Simulation summary

Calculations on the reaction [C7H5O2]* + MoCl5 → Cl* + [C7H5O2]MoCl4* at a full inhibitor layer of benzoic acid (bound by PhCOOH → C7H5O2* + ½ H2; 2.0 per nm²) on bare tungsten(110) (supercell area of 1.48 nm²) with r²SCAN+rVV10 (remark: not checked against measurements) yield a ΔE, separated reactants → adsorbed products of -1.83 eV.
With r²SCAN+rVV10, we obtain for the reaction Ru(tmm)(CO)3 → RuC7H6O3* (in which its C bonds to the surface's O; Ru(tmm)(CO)3 = tricarbonyl(trimethylenemethane)ruthenium) on bare amorphous Al2O3 (1.11 nm² cell) (remark: not checked against measurements; one patch of a glass that a learned potential made) a ΔE, separated reactants → adsorbed products of -1.21 eV.
With r²SCAN+rVV10, we obtain for the reaction Si-H* + Ru(tmm)(CO)3 → Si-Ru(CO)3(tmm·H)* (Ru(tmm)(CO)3 = tricarbonyl(trimethylenemethane)ruthenium) on H-terminated Si(100)-(2×1), one H per surface dimer atom (supercell area of 1.18 nm²) (remark: not checked against measurements) a reaction energy from the separated reactants to the adsorbed products, with the surface annealed of -1.50 eV.
With rev-vdW-DF2//r²SCAN+rVV10, we obtain for the reaction Ru(PhEt)(Et-chd) → Ru(Et-chd)* + PhEt* (Ru(PhEt)(Et-chd) = (1-ethyl-1,4-cyclohexadiene)(ethylbenzene)ruthenium) at a full inhibitor layer of acetylacetone (enol) (bound by Hacac → C5H7O2* + ½ H2; 2.7 per nm²), less one molecule per cell, on bare copper(111) (supercell area of 1.48 nm²) (remark: not checked against measurements; the inhibitors move aside, over an unknown barrier) a ΔE, separated reactants → adsorbed products of -0.65 eV.
With r²SCAN+rVV10, we obtain for the reaction [C7H8N]* + MoCl5 → Cl* + [C7H8N]MoCl4* at a full inhibitor layer of p-toluidine (bound by toluidine → C7H8N* + ½ H2; 5.6 per nm²), less one molecule per cell, on clean (100)-oriented TiN surface (supercell area of 1.78 nm²) (remark: not checked against measurements; in the adsorbed product the ligand only bridges to the surface) a ΔE, separated reactants → adsorbed products of -1.04 eV.
Calculations on the reaction [C2H3O2]* + HfCp2Me2 → Me* + [C2H3O2]Hf(C5H5)2Me* (HfCp2Me2 = bis(cyclopentadienyl)dimethylhafnium) at a full inhibitor layer of acetic acid (bound by AcOH → C2H3O2* + ½ H2; 7.6 per nm²), less one molecule per cell, on bare ruthenium(0001) (supercell area of 1.57 nm²) with optB88-vdW//r²SCAN+rVV10 (remark: not checked against measurements; a product has no bond to the surface, and might desorb) yield a ΔE, separated reactants → adsorbed products of -1.07 eV.
With rev-vdW-DF2//r²SCAN+rVV10, we obtain for the reaction [C4H9S]* + MoCl5 → Cl* + [C4H9S]MoCl4 at a full inhibitor layer of butanethiol (bound by BuSH + F* → C4H9S* + HF; 4.2 per nm²) on amorphous HfO2 with 6.7 F per nm² (1.19 nm² cell) (remark: not checked against measurements; one patch of a glass that a learned potential made; the slab has a lower form) a ΔE, separated reactants → adsorbed products of -1.22 eV and a net reaction energy with reactants and products at infinite separation of -0.63 eV.
With HSE06-D3(BJ)//r²SCAN+rVV10, we obtain for the reaction Mo(MeCp)(CO)2(NO) → Mo(MeCp)(CO)(NO)* + CO (Mo(MeCp)(CO)2(NO) = dicarbonyl(methylcyclopentadienyl)(nitrosyl)molybdenum) on amorphous WO3 with 4.1 OH/nm² (model of the native oxide on W) (supercell area of 1.46 nm²) (remark: not checked against measurements; its electronic state is in doubt; one patch of a glass that a learned potential made) a ΔE, separated reactants → adsorbed products of 0.34 eV, a net reaction energy with reactants and products at infinite separation of 0.55 eV and a product desorption energy of 0.21 eV.
With r²SCAN+rVV10, we obtain for the reaction O-H* + Ru(EtCp)(dmpd) → O-Ru(EtCp)* + Hdmpd (Ru(EtCp)(dmpd) = (2,4-dimethylpentadienyl)(ethylcyclopentadienyl)ruthenium) on a-MoO3 with 4.1 OH/nm² (Mo native oxide model) (supercell area of 1.46 nm²) (remark: not checked against measurements; one patch of a glass that a learned potential made) a net reaction energy with reactants and products at infinite separation of -0.47 eV.
With rev-vdW-DF2//r²SCAN+rVV10, we obtain for the reaction Ge-H* + Hf(NMe2)4 → Ge-Hf(NMe2)3* + HNMe2 (Hf(NMe2)4 = tetrakis(dimethylamido)hafnium) on H-terminated Ge(100)-(2×1), one H per surface dimer atom (supercell area of 1.28 nm²) (remark: not checked against measurements) a ΔE, separated reactants → adsorbed products of -0.80 eV, a net reaction energy with reactants and products at infinite separation of -0.45 eV and a product desorption energy of 0.34 eV.
Calculations on the reaction HfCl4 → HfCl3* + Cl* (opening one of the surface's Si-O bonds) on (101) surface of α-cristobalite SiO2 at a coverage of 4.9 OCH3 nm⁻² (supercell area of 1.63 nm²) with ωB97M-V//r²SCAN+rVV10 (remark: not checked against measurements) yield a ΔE, separated reactants → adsorbed products of 0.21 eV.
Calculations on the reaction C8H17S* → C8H16 + SH* at a full inhibitor layer of 1-octanethiol (bound by OctSH → C8H17S* + ½ H2; 5.9 per nm²) on bare molybdenum(110) (supercell area of 1.54 nm²) with rev-vdW-DF2//r²SCAN+rVV10 (remark: r2SCAN+rVV10 missed its lab check on layers' densities and losses) yield a reaction energy to the adsorbed products of 1.50 eV, an energy of reaction to the separated products of 2.14 eV and a product desorption energy of 0.63 eV.
Calculations on the reaction [C2H3O2]* + MoO2Cl2 → Cl* + [C2H3O2]MoO2Cl* at a full inhibitor layer of acetic acid (bound by AcOH → C2H3O2* + ½ H2; 5.2 per nm²) on bare cubic TaN(100), distorted (1.54 nm² cell) with rev-vdW-DF2//r²SCAN+rVV10 (remark: not checked against measurements; in the adsorbed product the ligand only bridges to the surface; its electronic state is in doubt; the ideal slab's distortion is peculiar to this cell) yield a ΔE, separated reactants → adsorbed products of -0.40 eV.
Calculations on the reaction Ru(acac)3 → Ru(acac)2* + acac* (Ru(acac)3 = tris(acetylacetonato)ruthenium) on bare Pt(111) (1.67 nm² cell) with rev-vdW-DF2//r²SCAN+rVV10 (remark: not checked against measurements; a structure isn't fully relaxed; its electronic state is in doubt) yield a reaction energy from the separated reactants to the adsorbed products, with the surface annealed of -2.07 eV.
With rev-vdW-DF2//r²SCAN+rVV10, we obtain for the reaction MoOCl3* + H2 → MoHOCl2* + HCl on amorphous TiO2 at 4.1 OH per nm² with surface O-MoOCl3* formed via O-H* + MoOCl4 → O-MoOCl3* + HCl (supercell area of 1.46 nm²) (remark: not checked against measurements; one patch of a glass that a learned potential made) a ΔE, separated reactants → adsorbed products of 0.64 eV, a net reaction energy with reactants and products at infinite separation of 0.95 eV and a product desorption energy of 0.31 eV.
With r²SCAN+rVV10, we obtain for the reaction [C4H9S]* + Hf(NMe2)4 → NMe2* + [C4H9S]Hf(NMe2)3 (Hf(NMe2)4 = tetrakis(dimethylamido)hafnium) at a full inhibitor layer of butanethiol (bound by BuSH → C4H9S* + ½ H2; 6.5 per nm²) on bare NiAl(110) (0.92 nm² cell) (remark: not checked against measurements; a surface atom is drawn up, over an unknown barrier) a ΔE, separated reactants → adsorbed products of 1.98 eV.